| Compound | Space group | Case | Method | Remark | ²⁵Mg Fermi contact term a_iso [MHz] | Anisotropic ²⁵Mg hyperfine coupling constant b (A∥ = a + 2b) [MHz] |
|---|---|---|---|---|---|---|
| α-Al2O3 | R-3c | Mg on Al's site next to Zr on Al's site, charge -1, spin 1/2, about C1 symmetry, nucleus: Mg with 6 O at 1.92 to 2.13 Å, part of the defect, 2.83 Å from the atom with the most spin | HSE06 hybrid DFT | the isotropic part lacks core polarization | 0.18 | -0.21 |
| MgO (magnesium monoxide) | - | Li_Mg–Ga_Mg, charge +1, spin 1/2, about Cs symmetry, nucleus: Mg with 6 O at 2.00 to 2.22 Å, 2.22 Å from the atom with the most spin | DD-PBE0 on HSE06 geometries | HSE06, which gave the structure, may spread the hole too far; the isotropic part lacks core polarization | 6.24 | -0.78 |